First-principles data

Formula, Space group, Method, Mixing energy relative to Cu₂ZnSiSe₃Te and Cu₂ZnGeSe₃Te in the Cm structure [meV per atom]
Cu₄Zn₂SiGeSe₆Te₂, No. 6, GGA-PBEsol, 0.889